Computed values

Sn4Li3Pt in P2/m, no. 10 was studied in PBEsol, where its average distance from the Li site to its 8 nearest neighbors equals 2.818 angstrom.